Computed values

| formula | symmetry | case | theory | remark | result |
|---|---|---|---|---|---|
| the reaction SiF2N(CH3)2* → SiFN(CH3)2* + F* on Ni/Si-terminated NiSi(010) (axes b < a < c) | - | - | rev-vdW-DF2 | this method missed its lab check | activation barrier from the adsorbed reactant 0.49 eV |
| bare (001) surface of monoclinic ZrO2 | - | C atom (in C5H7O2; bonded to 3 H and C; one of 2 alike) of reacted acetylacetone (enol) (split into C5H7O2 (on Zr) and H (on O)), coverage 0.93 per nm² | HSE06 ΔSCF on r²SCAN+rVV10 geometries | not checked against measurements; the surface is metastable, as it has a lower form; other products may be lower | core-level C 1s binding-energy shift (relative to C bonded to 3 H and C in gaseous Hacac, a mean over 2 such atoms) -0.23 eV |
| β-Si3N4(0001) with 6.0 NH2/nm² and 6.0 NH/nm² | - | band of the Ru-N stretch of NH bonded to Ru and Si (mixed with the skeletal bend at Si bonded to four N; one mode per cell) at the reacting site after the step N-H* + Ru(EtCp)(dmpd) → N-Ru(EtCp)* + Hdmpd (dmpd = 2,4-dimethylpentadienyl), 1.5 nm² cell | rev-vdW-DF2 | the product may have lower forms | mean length of the stretching bonds 1.938 Å |
| α-quartz silicon dioxide | - | (S_O–B_Si) defect complex, charge +2, spin 1/2, about C1 symmetry, nucleus: Si with 3 O at 1.58 to 1.60 Å and 1 S at 2.36 Å, 2.36 Å from the atom with the most spin | DD-PBE0 on HSE06 geometries | - | net spin on the atom (in its Voronoi cell) -0.002 electrons |
| aqueous ligand exchange reaction [MoO4]²⁻ + H3PO4 → [MoO3(HPO4)]²⁻ + H2O | - | ligand, in any protonation state: phosphate | PBE0-D3(BJ)/SMD//B3LYP-D4 with no outer waters | not checked against measurements, and ωB97M-V/SMD's mean absolute error on binding constants is 9.3 log units | log10 of the equilibrium constant at 25 °C 9.2 |
| aqueous oxidation of the Si-Si bond of SiH-Si at a corner of a ten-atom cage cut from silicon and capped with H, as on a (111) face (a cluster model of silicon) by H2SO5 | - | 3 further explicit waters, etchant at 1 mol/L, its parts already together, one-step oxidation | r²SCAN-D4/SMD//B3LYP-D4 | this method missed its lab check | Gibbs energy barrier at 25 °C (largest rise from the reactants or any minimum reached first) 96.0 kJ/mol; log10 of the Eyring rate per bond in s⁻¹ (25 °C, 1 mol/L of preassociated etchant) -4.0 |
| amorphous ternary oxide containing indium and zinc in a mole ratio of 2 to 1 | - | In atom (bonded to 6 O; 3.57 Å from the defect) at an O vacancy (charge +2; the missing O was bonded to 2 In and 1 Zn; nearest metals Zn at 1.5 Å, In at 2.1 Å, Zn at 2.7 Å, In at 2.9 Å and Zn at 3.1 Å) | HSE06 on r²SCAN geometries | such values missed their lab check, which had only other elements; a learned potential made the glass | quadrupole coupling C_Q of ¹¹⁵In -157 MHz |
| amorphous hydrogenated carbon (a-C:H) containing 36 at.% hydrogen (C96H54 model) | - | reaction C=C + HCl → C(Cl)-CH of one molecule with one C=C bond, at one 1.34 Å bond picked for a low transition state, with the attacked C bonded to 3 C, and the double bond's other C to 1 H and 2 C at angles of 110° and 126° to the bond, in the product | r²SCAN+rVV10 | the glass is a bond-switching model | distance from the attacked C to the double bond's other C 1.55 Å; distance from the attacked C to the molecule's Cl 1.86 Å; distance from the molecule's Cl to the transferred H 2.55 Å; distance from the double bond's other C to the transferred H 1.09 Å |
| reaction Co(acac)2* → Co(CH3C(O)CHC(CH2)O)(acac)* + H* on Si-terminated CoSi2(111) precovered with 4.0 CH3 per nm² | - | 1.49 nm² cell, acac: acetylacetonate | harmonic transition-state theory on r²SCAN+rVV10//rev-vdW-DF2 | the same calculation in rev-vdW-DF2 missed its lab check on clean surfaces' barriers; the surface itself rearranges; may be too fast, as any rise to the separated fragments isn't counted; may be bound too weakly, as this method favours another spin | log10 of the forward rate constant in s⁻¹ (200 °C) 9.2; log10 of the forward rate constant in s⁻¹ (300 °C) 10.1; log10 of the forward rate constant in s⁻¹ (400 °C) 10.7; log10 of the reaction probability per collision from the gas (300 °C, if the layer doesn't block it) 0.0 |
| molybdenum disilicide | I4/mmm | Y diffusion via vacancies, on Mo's site, paired with a vacancy of Mo, rich limits set by the pure elements or spontaneous vacancies, ignoring other compounds | RPBE on r²SCAN geometries | the same calculation in r2SCAN missed its lab check; may not be converged with the cell's size; an upper bound; diffusion in real samples may be far faster | activation energy of diffusion with equilibrium vacancies (Mo-rich) 8.58 eV; activation energy of diffusion with equilibrium vacancies (Si-rich) 7.20 eV |
| SiH2I2 adsorbed on Si-terminated MnP-type RhSi(011) (axes b < a < c) precovered with 4.4 PF3 per nm² | - | 1.58 nm² cell | rev-vdW-DF2 | this method missed its lab check on clean surfaces; an adsorbed state may be short-lived; it may split as it lands; it binds differently on the clean surface | change in adsorption energy from the clean surface (positive if weaker) 0.41 eV |
| bare W(110) | - | reaction NMe2* + H* → HNMe2 (ligand's removal by adsorbed hydrogen; following HNMe2 → NMe2* + H*), 1.13 nm² cell | RPBE//r²SCAN+rVV10 | not checked against measurements; its electronic state is in doubt | reverse barrier (from the adsorbed products) 0.89 eV |
| the first transition state in the aqueous cleavage of the Ga-N bond of Ga(OH)2(H2O)-NHGa(OH)2(H2O) (a cluster model of GaN) by oxalic acid | - | 3 further explicit waters, etchant at 1 mol/L, a path on which the metal first binds the new group; at this point: Ga-O forms and H transfer | ωB97M-V/SMD//B3LYP-D4 | - | Ga-N Wiberg bond order (bond to the leaving group) 0.50; intrinsic atomic orbital charge on the central Ga 1.27 e; intrinsic atomic orbital charge on the leaving N -0.93 e; Ga-O Wiberg bond order (forming bond) 0.25 |
| titanium mononitride | Fm-3m | ordered substitutional alloy with Ir occupying 1/8 of the Ti sites, neutral Ti7IrN8 cell of symmetry Fm-3m, in tension along [100], other stresses relaxed | r²SCAN | - | distance between the Ir-N neighbours that the load stretches most (at 25% tensile strain) 3.065 Å; distance between the Ir-N neighbours that the load stretches most (at 27.5% tensile strain) 3.124 Å |
| hydroxylated wurtzite ZnO(0001), with 5.6 bridging OH per nm² | - | F atom (bonded to Zn of the surface; accepting an H bond from O) of reacted NF3 (split into NO (with O from the slab, on O) and 3 × F (on Zn)), coverage 0.92 per nm² | r²SCAN ΔSCF on r²SCAN+rVV10 geometries | its lab check passed, but had no case like this; the slab has an unscreened polarization field; the slab's own field lowers the top's lines by roughly 0.2 eV against the substrate's; other products may be lower | core-level F 1s binding energy (from the vacuum level of the adsorbate-free surface, calibrated to one measured line) 686.93 eV |
| near-interfacial As-centered dangling bond in Al2O3-on-In0.5Ga0.5As(110) (back-bond atoms: 2 Ga, 1 In) | - | 1.0 Å into the In0.5Ga0.5As from interface 1, the upper (110) face of In0.5Ga0.5As against Al2O3, total charge 0, reaction: As• + H2O → As-OH + H | r²SCAN+rVV10 | one path at one site in one model; the released atom ends up bonded, not free; an end point may not be fully relaxed; the path dips below its start; not checked against measurements | energy of the initial state relative to the neutral dangling bond alone and H2O in the gas -0.35 eV |
| rutile SnO2 | P42/mnm | interstitial Ni, charge +2, 2 unpaired electrons, no free-carrier scattering, 1e20 defects/cm³, 300 K, relaxation-time approximation | r²SCAN + T-matrix and Boltzmann transport | this method missed its lab check on dopants that give free carriers; the defect's scattering is probably a little low; leaves out scattering by the defect's spin or reorientation | phonon frequency (below which 50% of the heat is carried) 2.4 THz; phonon mean free path (below which 50% of the heat is carried) 91 nm |
| Si32P4O74 model of phosphosilicate glass with one phosphorus atom per eight silicon atoms | - | reaction P-O + HBr → P-Br + H-O of one molecule with one P-O bond, at one 1.58 Å bond picked for a low transition state and for a low product, with the attacked P bonded to 4 O, and the leaving O to 1 P and 1 Si at an angle of 143° to the bond, at the transition state | r²SCAN+rVV10 | the glass is a bond-switching model; other bonds change too; the highest of 2 saddles; a higher saddle may lie on the way | imaginary wavenumber with the rest of the glass held still 113 cm-1; distance from the attacked P to the leaving O 2.20 Å; distance from the attacked P to the molecule's Br 2.20 Å; distance from the molecule's Br to the transferred H 3.79 Å; distance from the leaving O to the transferred H 1.57 Å |
| silicon | - | Co_i, charge 0, spin 1/2, about D3d symmetry, nucleus: Co with 6 Si at 2.33 Å, part of the defect and with the most spin | PBEsol on HSE06 geometries | not checked against measurements; not HSE06's ground state; another electronic state than HSE06's; not a gapped ground state in this method | quadrupole coupling eQVzz/h of ⁵⁹Co 1.54 MHz |
| reaction Rh(Cp)* → Rh(cyclo[CCHCHCHCH])* + H* on Al/Rh-terminated RhAl(110) precovered with 2.0 Al(CH3) per nm² | - | 1.01 nm² cell | harmonic transition-state theory on RPBE//rev-vdW-DF2 | - | log10 of the forward rate constant in s⁻¹ (200 °C) 0.1; log10 of the forward rate constant in s⁻¹ (300 °C) 2.3; log10 of the forward rate constant in s⁻¹ (400 °C) 3.9 |
| polar orthorhombic hafnia | Pca2_1 | (Ta_Hf–N_O) defect complex, in its lowest form at each charge | HSE06 | the supercell may bias an open shell's anisotropy; not checked against measurements | change in formation energy at a hydrostatic volume change of -1.5% (charge +1, Fermi level at the valence band top) -40 meV; change in formation energy at a hydrostatic volume change of +1.5% (charge +1, Fermi level at the valence band top) 31 meV; change in formation energy at -2% biaxial strain in the (001) plane (charge +1, Fermi level at the valence band top) -73 meV; change in formation energy at +2% biaxial strain in the (001) plane (charge +1, Fermi level at the valence band top) 43 meV; change in formation energy at -1% strain under uniaxial stress along [100] (charge +1, Fermi level at the valence band top) 6 meV; change in formation energy at +1% strain under uniaxial stress along [100] (charge +1, Fermi level at the valence band top) -12 meV |
| ferroelectric Pca2_1 Hf0.5Zr0.5O2(001) film sandwiched between V(111) electrodes under short-circuit conditions | - | 8 cation planes thick, ordered alloy, bcc V strained to fit the film, abrupt single-domain model, polarization counted from cubic fluorite, at the interface that the polarization points toward | r²SCAN+rVV10 | not checked against measurements; an electrode reconstructed; the film reconstructed here | distance from the film's outermost cations to the electrode's first plane 2.08 Å; buckling of the electrode's first plane 0.39 Å; Bader charge of the nearer half of the electrode 2.14 e/nm²; mean Bader charge of the film's outermost O -1.34 e; greatest height of the film's O beyond its outermost cations 1.57 Å |
| a-HfO2/a-InGa3Zn2O8 stack | - | Hf atom (bonded to 5 O at 1.99 to 2.15 Å; 2.0 Å from the defect's centre; 0.6 Å into the amorphous HfO2 from the interface) at an O vacancy (charge 0; 2.0 Å into the amorphous HfO2 from the interface) in a stack | HSE06 | one small model of the interface; this charge may be bound only by the small cell | intrinsic-atomic-orbital (IAO) charge of Hf (ground state) 1.19 e |
| aluminum nitride | - | (V_N–Be_Al) defect complex, net spin 0 μB at charge 0 and 1 μB at charge -1 | r²SCAN | such values missed their lab check | relaxation energy (charge 0, from the geometry of charge -1) 0.82 eV; Huang Rhys factor (charge 0, from the geometry of charge -1) 15; effective phonon energy (charge 0, along the 0/-1 configuration coordinate) 47 meV; relaxation energy (charge -1, from the geometry of charge 0) 0.78 eV; Huang Rhys factor (charge -1, from the geometry of charge 0) 14; effective phonon energy (charge -1, along the 0/-1 configuration coordinate) 48 meV |
| Zn segregated to the coincidence interface between Ru(0001) and TiN(001) | - | one solute atom per 1.01 nm², matched at 16:11 surface cells, rotated by 4.3°, TiN strained by 3.1% and -0.2% | RPBE | the same calculation in r2SCAN missed its lab check; an idealized interface, with no sites tried inside the TiN | Rice-Wang change in the work of separation per solute atom (negative if embrittling) (solute on the TiN fracture surface) 1.34 eV |
| SiH3 adsorbed on Si-terminated PtSi(011) (axes b < a < c) precovered with 17.7 Pt per nm² | - | 1.58 nm² cell | optB88-vdW//rev-vdW-DF2 | the same calculation in rev-vdW-DF2 missed its lab check on clean surfaces; a bond is so stretched that an adsorbate may be little more than its pieces | formation energy (against SiH4(g) and H2(g)) -1.66 eV; change in adsorption energy from the clean surface (positive if weaker) -0.76 eV |
| the reaction CH3OH* → CH3* + OH* on Ru(0001) precovered with 1.3 hfac per nm² | - | 1.59 nm² cell, hfac: hexafluoroacetylacetonate | harmonic transition-state theory on r²SCAN+rVV10//rev-vdW-DF2 | the same calculation in rev-vdW-DF2 missed its lab check on clean surfaces' barriers; the barrier may be too high, as the path starts above the reactants' lowest state | log10 of the forward rate constant in s⁻¹ (200 °C) -8.4; log10 of the forward rate constant in s⁻¹ (300 °C) -4.5; log10 of the forward rate constant in s⁻¹ (400 °C) -1.7; log10 of the backward rate constant in s⁻¹ (300 °C, per site at unit coverages) -13.2; log10 of the reaction probability per collision from the gas (300 °C, if the layer doesn't block it) -10.1 |
| amorphous oxide with a metal composition of In:Ga:Zn = 5:1:6 | - | O atom (bonded to 4 In; 3.51 Å from the defect) at interstitial H (charge +1; as a hydroxyl; nearest metals Ga at 2.6 Å, In at 2.7 Å, In at 2.8 Å, In at 2.9 Å and Zn at 3.3 Å) | r²SCAN | not checked against measurements; a learned potential made the glass; without the cell's charged background, about 0.2 eV higher per unit of positive charge; with the core hole its sign may differ | initial-state O 1s binding-energy shift (relative to its element's mean in the defect-free film) 0.36 eV; initial-state O 1s binding-energy shift (relative to the same atom without the defect) 0.20 eV |
| clean copper (110) surface | - | ordered monolayer of the thiol C10H5F17S (R-SH → RS* + ½ H2, R = 1H,1H,2H,2H-perfluorodecyl), 3.72 molecules per nm², 2 per cell | rev-vdW-DF2 | this kind of calculation missed its lab check; without the metal adatoms that real thiolates bind; such changes were mostly too negative; a thicker slab binds a little more weakly | change in work function on coating 0.78 eV |
| reaction AlH2(iPr-amd)* → AlH2* + iPr-amd* on Al/Cu-terminated η2-CuAl(001) (axes b < c < a) | - | iPr-amd: N,N'-diisopropylacetamidinate | rev-vdW-DF2 | this method missed its lab check; the barrier may be too low, as DFT didn't follow the whole path | activation barrier from the adsorbed reactant 0.82 eV; energy of the transition state relative to the gas-phase reactant -1.34 eV |
| bare p(2×2)-reconstructed Si0.5Ge0.5(100) with buckled dimers | - | etch step (*Ge)(*Si)(*SiI)GeI → (*Ge)(*Si)GeI2 + *Si (I moving from its neighbour; once the site has reacted with 1 I2), 1.22 nm² cell | r²SCAN+rVV10 | one random arrangement of the alloy; other bonds change too; the product isn't quite the equation's | zero-point correction to the reaction energy -0.02 eV |
| InAs (space group F-43m) doped with Hg to 1.1×10²¹ cm⁻³ (6.25% substitution of In) | - | periodic array of neutral dopants, at the undoped r2SCAN+rVV10 lattice, no spin-orbit coupling | HSE06 on r²SCAN geometries | not checked against measurements | band velocity relative to the undoped band's (corrected for the array's band folding, at the Fermi surface) 1.02; spectral weight kept by the unfolded band (at the Fermi surface) 81 %; share of the band on Hg (at the Fermi surface) 6.1 %; share of the band on the replaced atom before doping (at the Fermi surface) 1.7 % |